Computed values

1. titanite-type MnSi$_{2}$O$_{5}$, AFM stacking of FM (001) layers: PBEsol+U net magnetization 0.00 μB/atom
2. α-CoI$_{2}$ (space group P-3m1): HSE06 (remark: not the ground state) net magnetization 1.00 μB/atom